crystal & case & method & remark & result \\
\hline
bare CoSi2(111), ending in a Si-Co-Si trilayer & ordered monolayer of the carboxylic acid C11H5F17O2 (R-COOH → RCOO* + ½ H2, R = 1H,1H,2H,2H-perfluorodecyl), 2.34 molecules per nm², 2 per cell & optB88-vdW on rev-vdW-DF2 geometries & not checked against measurements; noisy by about 0.05 eV & Φ$_{bare}$ 5.32 eV \\
(0001) surface of α-Al$_{2}$O$_{3}$, hydroxylated with 15.3 bridging OH per nm² & reaction O-H* + Mg(EtCp)2 → O-Mg(EtCp)* + EtCpH (first ligand exchange), 1.37 nm² cell & transition-state theory on r2SCAN+rVV10 & this method missed its lab check on barriers & base-10 log of the elementary-step rate constant, in s⁻¹, from the adsorbed initial state at 100 °C 2.1; base-10 log of the elementary-step rate constant, in s⁻¹, from the adsorbed initial state at 200 °C 4.4; base-10 log of the elementary-step rate constant, in s⁻¹, from the adsorbed initial state at 300 °C 5.9; base-10 log of the elementary-step rate constant, in s⁻¹, from the adsorbed initial state at 400 °C 7.0 \\